First-principles data

PdSbO<sub>4</sub> (#65) was studied in r2SCAN meta-GGA, where its shear modulus equals 65 GPa and its Young's modulus equals 176 GPa.
AgInSi<sub>2</sub>As<sub>4</sub> (#82) was studied in r2SCAN+rVV10, where its shear modulus equals 35 GPa and its Young's modulus equals 90 GPa.
Within r2SCAN meta-GGA, Li<sub>2</sub>CaMgAl<sub>2</sub>N<sub>4</sub> (#14) is found to have a shear modulus of 80 GPa and a Young's modulus of 196 GPa.
Within r2SCAN meta-GGA, 1T-ZrTe<sub>2</sub> (#164) is found to have a shear modulus of 15 GPa and a Young's modulus of 36 GPa.
Within r2SCAN+U, the strontium nickel oxide SrNiO<sub>3</sub> (#194) is found to have a shear modulus of 81 GPa and a Young's modulus of 204 GPa.
the lanthanum iridium silicide LaIrSi (#198) was studied in r2SCAN meta-GGA, where its shear modulus equals 24 GPa and its Young's modulus equals 67 GPa.
GeSb<sub>6</sub>Te (#6) was studied in r2SCAN+rVV10, where its shear modulus equals 21 GPa and its Young's modulus equals 54 GPa.
the magnesium hafnium titanium nitride MgHf<sub>2</sub>TiN<sub>4</sub> (#187) was studied in r2SCAN meta-GGA, where its shear modulus equals 150 GPa and its Young's modulus equals 366 GPa.